DFT results

DFT (PBEsol) run on SrCa2LaNi (P4/mmm, #123), under biaxial strain of -1.5% in the (100) plane finished: lowest ω_opt(Γ) (< 0 if imaginary) = 53.70 cm^-1